delafossite CuInO2 (R-3m), Cd substituting for Cu, 1 in 7 by vdW-DF2 (remark: doubtful: it includes the strain energy of another functional's geometry) => substitution energy -0.21 eV
FeIn₂MnO₆ (P6̄m2), Hg at the In position, 1 out of 6 by DFT (r2SCAN) (remark: not the ground state; doubtful: it includes the strain energy of another functional's geometry) => substitution energy 4.01 eV
MoRe₃S₄Te₄ (R3m), Bi at the Mo position, 1 out of 4 by DFT-PBEsol => substitution energy 3.54 eV
B₂GaN₃ (Imm2), O at the N position (3-fold site), 1 out of 15 by MACE-MPA-0 (machine-learned potential) => substitution energy -1.45 eV
TiVSiGe (Pm), Zn substituting for Ge, under -0.8% of biaxial strain in the (010) plane (on the ordered crystal's own axes), 1 in 6 by DFT-PBE (remark: doubtful: it includes the strain energy of another functional's geometry) => substitution energy -0.02 eV
MoS₂Se₆W₃ (P3m1), Cl at the S position (next to 3 Mo), 1 out of 6 by DFT (LDA) (remark: doubtful: it includes the strain energy of another functional's geometry) => substitution energy 0.92 eV
O₆RuSr₂Ti (P4/mmm), La at the Sr position, 1 out of 8 by DFT-PBE (remark: doubtful: it includes the strain energy of another functional's geometry) => substitution energy -1.46 eV
MoReS₂Te₂ (Imm2), As at the S position (next to 2 Mo and 1 Re), 1 out of 8 by DFT (r2SCAN) => substitution energy 1.49 eV
Y3InN4 (R-3m), Zr substituting for Y (site 1 of 2), 1 in 12 by DFT (r2SCAN) => substitution energy 0.22 eV
Al₃Ga₃N₅P (P3m1), Zn at the Al position (site 2 of 3), 1 out of 9 by PET-OMat-S (machine-learned potential) => substitution energy 2.65 eV
TaMoSSe3 (P3m1), P substituting for Se (site 2 of 3), 1 in 12 by PBE+D3(BJ) => substitution energy 1.18 eV
Ga₃InSSe₃ (P3m1), P at the Se position (site 1 of 3), 1 out of 12 by r2SCAN+D4 => substitution energy 1.59 eV
YN (P63/mmc), O substituting for N, 1 in 24 by DFT-PBEsol => substitution energy -3.03 eV
HgS₂Te₂Zn₃ (P3m1), I at the Te position (site 1 of 4), 1 out of 12 by PET-OMat-S (machine-learned potential) => substitution energy 0.24 eV
Al₄CO₄ (Cmc2₁), F at the O position (site 3 of 3), 1 out of 16 by LAK (remark: doubtful: it includes the strain energy of another functional's geometry) => substitution energy 3.30 eV
B₆La (Pm3̄m), C at the B position, 1 out of 24 by WC (remark: doubtful: it includes the strain energy of another functional's geometry) => substitution energy 1.29 eV
CHfNNb (P6̄m2), O at the C position, 1 out of 8 by DFT-PBEsol => substitution energy -3.05 eV
Al₃Mg (Cmmm), Zn at the Mg position, 1 out of 8 by DFT-PBEsol => substitution energy 0.06 eV
Pt3Zn3Al2 (Pm), Sn substituting for Al (12-fold site), 1 in 8 by DFT (LDA) (remark: doubtful: it includes the strain energy of another functional's geometry) => substitution energy 1.96 eV
InAlPAs (Pmm2), Te substituting for P, 1 in 8 by RPBE (remark: doubtful: it includes the strain energy of another functional's geometry) => substitution energy 1.18 eV
chalcopyrite As₂CdGe (I4̄2d), Sn at the Ge position, 1 out of 8 by r2SCAN+rVV10 (remark: doubtful: it includes the strain energy of another functional's geometry) => substitution energy -0.11 eV
AsGa₂InLi₂ (P3m1), Ge at the Ga position (next to 1 As, 3 In and 3 Li), 1 out of 12 by PET-MAD-S 1.6 (machine-learned potential) => substitution energy 0.35 eV
MoSeTe (P-3m1), Bi substituting for Se, 1 in 8 by PET-OMAD-S+D3(BJ) (machine-learned potential) => substitution energy 1.58 eV
GaInP₂ (P3m1), Cd at the In position (site 3 of 3), 1 out of 9 by PET-OMat-S (machine-learned potential) => substitution energy 0.77 eV